DFT results

At the DFT-HSE06 level, HfSi2GeO8 in Cmm2, no. 35 shows a formation energy of -2.6 eV/atom.
According to DFT-r2SCAN, Cd2BeZnS3Se in Pm, no. 6 has a formation energy of -0.9 eV/atom.
According to DFT-r2SCAN, Ag2SbS3 in Imm2, no. 44 has a formation energy of -0.2 eV/atom.
According to DFT-r2SCAN, MnAl2Si in P63/mmc, no. 194 has a formation energy of -0.2 eV/atom.
At the DFT-HSE06 level, BaSrCa2Sn2 in Pmn21 shows a formation energy of -0.8 eV/atom.
According to DFT-PBEsol, ordered HfAuIn0.25Ga0.75 in P-43m, no. 215 has a formation energy of -0.5 eV/atom.
At the DFT-PBEsol level, TiWCN in Pmn21, no. 31 shows a formation energy of -0.7 eV/atom.
At the optB88-vdW level, AgAuIn2Bi2 in F222, no. 22 shows a formation energy of 0.0 eV/atom.
At the optB86b-vdW level, Ti3W3Si4 in Amm2, no. 38 (remark: doubtful: it includes the strain energy of another functional's geometry) shows a formation energy of -0.5 eV/atom.
According to PET-OMat-S (machine-learned potential), CoNiAl2 in Pmc21, no. 26 has a formation energy of -0.5 eV/atom.
According to SevenNet-0 (machine-learned potential), Ba2H3Br in P-3m1, no. 164 has a formation energy of -1.1 eV/atom.
According to MACE-MPA-0 (machine-learned potential), Au2SiS3 in Cmc21, no. 36 has a formation energy of -0.3 eV/atom.
At the DFT-PBEsol level, HfTaAsP in P63mc, no. 186 shows a formation energy of -0.9 eV/atom.
According to DFT-HSE06, BaSr3Pd in Pm-3m (remark: doubtful: it includes the strain energy of another functional's geometry) has a formation energy of -0.3 eV/atom.
As measured, NiWO4 (P2/c) has a formation enthalpy of -1128 kJ/mol (298 K). According to DFT-HSE06, wolframite nickel tungsten oxide (remark: not the ground state; doubtful: the reference from which the result counts may be unsound) has a formation energy of -2.0 eV/atom.
According to DFT-PBEsol, GaSb2BAs4 in P3m1 has a formation energy of 0.2 eV/atom.